[PBE0-D3(BJ)/SMD//B3LYP-D4] Si-Si oxidation step for Si in NH3/H2O2/H2O solution (cluster model: Si(SiH3)2(OH)-SiH3), 1 mol dm⁻³ preassociated etchant, 3 further water molecules treated explicitly, oxidation in more than one elementary step (remark: this method missed its lab check): Gibbs energy of the reactant complex relative to the separated reactants (25 °C) = 6.9 kJ/mol, Gibbs energy of the first transition state relative to the separated reactants (Si-O forms and H transfer, 25 °C) = 56.9 kJ/mol, Gibbs energy of the intermediate relative to the separated reactants (adduct, 25 °C) = 42.5 kJ/mol, Gibbs energy of the second transition state relative to the separated reactants (Si-O forms, Si-Si breaks, O-O breaks and H transfer, 25 °C) = 46.2 kJ/mol, Gibbs energy of the product complex relative to the separated reactants (25 °C) = -483.1 kJ/mol
[r2SCAN-D4/SMD//B3LYP-D4] water-induced Si–Si bond scission in the SiHF2-SiH3 cluster model of silicon in aqueous solution, microsolvated by 3 additional waters, in pure water, associative channel (remark: this method missed its lab check): Gibbs energy of the reactant complex relative to the separated reactants (25 °C) = 16.6 kJ/mol, Gibbs energy of the first transition state relative to the separated reactants (Si-O forms and 2 H transfers, 25 °C) = 35.2 kJ/mol, Gibbs energy of the intermediate relative to the separated reactants (adduct, 25 °C) = 17.5 kJ/mol, Gibbs energy of the second transition state relative to the separated reactants (Si-Si breaks and 3 H transfers, 25 °C) = 73.2 kJ/mol, Gibbs energy of the product complex relative to the separated reactants (25 °C) = -106.3 kJ/mol
[DLPNO-CCSD(T)/CBS//B3LYP-D4 plus ωB97M-V/SMD solvation] aqueous cleavage of the Si-H bond of Si(OSiH3)3-H (a cluster model of silicon's native oxide) by water, microsolvated by 3 additional waters, in pure water, associative channel (remark: this method missed its lab check): Gibbs energy of the reactant complex relative to the separated reactants (25 °C) = 31.5 kJ/mol, Gibbs energy of the first transition state relative to the separated reactants (Si-O forms and 2 H transfers, 25 °C) = 107.2 kJ/mol, Gibbs energy of the intermediate relative to the separated reactants (adduct, 25 °C) = 91.4 kJ/mol, Gibbs energy of the second transition state relative to the separated reactants (Si-H breaks and H transfer, 25 °C) = 124.2 kJ/mol, Gibbs energy of the product complex relative to the separated reactants (25 °C) = -63.3 kJ/mol
[r2SCAN-D4/SMD//B3LYP-D4] hydrolysis of the B–F bond in [B(OH)F2–F]⁻ by H2O in aqueous solution, 3 further explicit waters, in pure water, dissociative path (remark: this method missed its lab check): Gibbs energy of the reactant complex relative to the separated reactants (25 °C) = 10.3 kJ/mol, Gibbs energy of the intermediate relative to the separated reactants (with the bond broken and nothing in its place, 25 °C) = 73.3 kJ/mol, Gibbs energy of the product complex relative to the separated reactants (25 °C) = 27.6 kJ/mol
[DLPNO-CCSD(T)/CBS//B3LYP-D4 plus ωB97M-V/SMD solvation] the aqueous cleavage of the Si-O bond of Si(OH)3-OSi(OH)3 (a cluster model of SiO2) by OH⁻, 3 further explicit waters, etchant at 1 mol/L, associative path (remark: this method missed its lab check): Gibbs energy of the reactant complex relative to the separated reactants (25 °C) = -24.9 kJ/mol, Gibbs energy of the first transition state relative to the separated reactants (Si-O forms and H transfer, 25 °C) = 21.3 kJ/mol, Gibbs energy of the intermediate relative to the separated reactants (adduct, 25 °C) = -4.6 kJ/mol, Gibbs energy of the second transition state relative to the separated reactants (Si-O breaks, 25 °C) = 19.7 kJ/mol, Gibbs energy of the product complex relative to the separated reactants (25 °C) = -14.4 kJ/mol
[LC-ωPBE-D3(BJ)/SMD//B3LYP-D4] aqueous cleavage of the Si-O bond of SiH-O at a corner of the cage Si4O6, whose other corners bear H (a cluster model of hydrogen silsesquioxane) by HF, extra explicit waters: 3, etchant: 1 M, mechanism: associative (remark: this method missed its lab check): Gibbs energy of the reactant complex relative to the separated reactants (25 °C) = 32.8 kJ/mol, Gibbs energy of the first transition state relative to the separated reactants (Si-F forms and H transfer, 25 °C) = 39.9 kJ/mol, Gibbs energy of the intermediate relative to the separated reactants (adduct, 25 °C) = 26.5 kJ/mol, Gibbs energy of the product complex relative to the separated reactants (25 °C) = -48.3 kJ/mol
[ωB97M-V/SMD//B3LYP-D4] the aqueous cleavage of the Al-O bond of [Al(OH)3-OSi(OH)3]⁻ (a cluster model of a silicate of Al) by H3PO4, 3 further explicit waters, etchant at 1 mol/L, a path on which the metal first binds the new group (remark: this method missed its lab check; includes the metal's uptake of water; the metal may hold too few waters; forms with a further bridge, which can be much lower, were left out): Gibbs energy of the reactant complex relative to the separated reactants (25 °C) = -9.7 kJ/mol, Gibbs energy of the first transition state relative to the separated reactants (Al-O forms, 25 °C) = 8.8 kJ/mol, Gibbs energy of the first intermediate relative to the separated reactants (with the bond whole and a new group other than water on the metal, 25 °C) = -44.2 kJ/mol, Gibbs energy of the second transition state relative to the separated reactants (2 H transfers, 25 °C) = -0.1 kJ/mol, Gibbs energy of the second intermediate relative to the separated reactants (with the bond whole and a new group other than water on the metal, 25 °C) = -10.6 kJ/mol, Gibbs energy of the third transition state relative to the separated reactants (Al-O breaks, 25 °C) = -1.6 kJ/mol
[ωB97M-V/SMD//B3LYP-D4] two-HF pathway for Si–N cleavage of the silicon nitride model cluster SiF3-N(SiH3)2 in water, associative route in 1 M pre-associated etchant with 3 extra explicit solvent waters (remark: this method missed its lab check): Gibbs energy of the reactant complex relative to the separated reactants (25 °C) = 28.2 kJ/mol, Gibbs energy of the first transition state relative to the separated reactants (Si-F forms and 2 H transfers, 25 °C) = 39.4 kJ/mol, Gibbs energy of the first intermediate relative to the separated reactants (adduct, 25 °C) = 7.8 kJ/mol, Gibbs energy of the second transition state relative to the separated reactants (H transfer, 25 °C) = 22.3 kJ/mol, Gibbs energy of the second intermediate relative to the separated reactants (adduct, 25 °C) = 7.8 kJ/mol, Gibbs energy of the third transition state relative to the separated reactants (Si-O forms, 25 °C) = 16.7 kJ/mol
[PBE0-D3(BJ)/SMD//B3LYP-D4] aqueous Ga(OH)2(H2O)-OGa(OH)2(H2O) + HF + H3O⁺ reaction (Ga–O cleavage, Ga2O3 cluster model), 3 additional explicit water molecules, 1 M preassociated etchant, incoming ligand binds to the metal first (remark: this method missed its lab check; includes the metal's uptake of water; the metal may hold too few waters; forms with a further bridge, which can be much lower, were left out): Gibbs energy of the reactant complex relative to the separated reactants (25 °C) = -33.7 kJ/mol, Gibbs energy of the first transition state relative to the separated reactants (Ga-F forms, 25 °C) = -14.1 kJ/mol, Gibbs energy of the intermediate relative to the separated reactants (with the bond whole and a new group other than water on the metal, 25 °C) = -73.3 kJ/mol, Gibbs energy of the second transition state relative to the separated reactants (Ga-O breaks and H transfer, 25 °C) = -27.1 kJ/mol, Gibbs energy of the product complex relative to the separated reactants (25 °C) = -47.4 kJ/mol
[LC-ωPBE-D3(BJ)/SMD//B3LYP-D4] Si-C bond breaking by HF in the water-solvated Si(OH)F2-CH3 cluster model of a low-permittivity organosilicate, extra explicit waters: 3, etchant: 1 M, mechanism: associative (remark: this method missed its lab check): Gibbs energy of the reactant complex relative to the separated reactants (25 °C) = 23.9 kJ/mol, Gibbs energy of the first transition state relative to the separated reactants (Si-F forms and 2 H transfers, 25 °C) = 58.0 kJ/mol, Gibbs energy of the intermediate relative to the separated reactants (adduct, 25 °C) = 30.4 kJ/mol, Gibbs energy of the second transition state relative to the separated reactants (Si-C breaks and 2 H transfers, 25 °C) = 148.2 kJ/mol, Gibbs energy of the product complex relative to the separated reactants (25 °C) = -55.4 kJ/mol
[PBE0-D3(BJ)/SMD//B3LYP-D4] aqueous cleavage of the Si-O bond of SiF3-OB(OH)3⁻ (a cluster model of borosilicate glass) by F⁻, extra explicit waters: 3, etchant: 1 M, mechanism: associative (remark: this method missed its lab check; continuum solvation is poor at so high a charge): Gibbs energy of the reactant complex relative to the separated reactants (25 °C) = 38.8 kJ/mol, Gibbs energy of the first transition state relative to the separated reactants (Si-F forms, 25 °C) = 46.1 kJ/mol, Gibbs energy of the first intermediate relative to the separated reactants (adduct, 25 °C) = 2.9 kJ/mol, Gibbs energy of the second transition state relative to the separated reactants (Si-O forms, 25 °C) = 40.0 kJ/mol, Gibbs energy of the second intermediate relative to the separated reactants (adduct, 25 °C) = 24.2 kJ/mol, Gibbs energy of the third transition state relative to the separated reactants (2 H transfers, 25 °C) = 49.1 kJ/mol
[r2SCAN-D4/SMD//B3LYP-D4] Si-O bond breaking by HF in the water-solvated Si(CH3)2(OH)-OSi(OH)3 cluster model of a low-permittivity organosilicate, extra explicit waters: 3, etchant: 1 M, mechanism: associative (remark: this method missed its lab check): Gibbs energy of the reactant complex relative to the separated reactants (25 °C) = 4.5 kJ/mol, Gibbs energy of the first transition state relative to the separated reactants (Si-F forms, 25 °C) = 76.9 kJ/mol, Gibbs energy of the intermediate relative to the separated reactants (adduct, 25 °C) = 63.8 kJ/mol, Gibbs energy of the second transition state relative to the separated reactants (Si-O breaks and H transfer, 25 °C) = 70.0 kJ/mol, Gibbs energy of the product complex relative to the separated reactants (25 °C) = 3.6 kJ/mol